Simulation summary

Ag1 Cr1 O4 (Pnma) by r2SCAN+U -> shear modulus 21 GPa, Young's modulus 54 GPa
Au3 Ni1 Pb4 Sc4 (I-42m) by r2SCAN -> shear modulus 39 GPa, Young's modulus 102 GPa
Al1 Hf1 (P4/mmm) by r2SCAN -> shear modulus 70 GPa, Young's modulus 175 GPa
Mg1 Ni2 O3 (Immm) by r2SCAN+U -> shear modulus 117 GPa, Young's modulus 294 GPa